ZnAl2 (space group Immm), (001) surface, 8.5 Å film / DFT-PBEsol / work function φ 3.87 eV
Sn2GeSeTe2 (space group No. 156), (11-20) face, slab thickness = 4.3 Å / DFT-r2SCAN / computed energy gap 1.11 eV